DFT results

Crystal & Space group & Case & Functional & Mean density of states in a window of roughly ±0.4 eV centred on E_F [states/eV per atom] \\
\hline
Ni4Pt4Ge3Si5 & Pm & Cu dopant on a Ni site (next to 4 Pt and 6 Si), 1 in every 8 substituted & rev-vdW-DF2 & 0.295 \\
MoNbS2Se2 & P-6m2 & P dopant on a Se site, 1 in every 8 substituted & PBE+D3(BJ) & 0.408 \\
BaHfGe2Cl & Cc & - & MS2 & 0.376 \\
TaSiC2 & P6_3mc & N dopant on a C site (3-fold site), 25% N-doped & LAK & 0.285 \\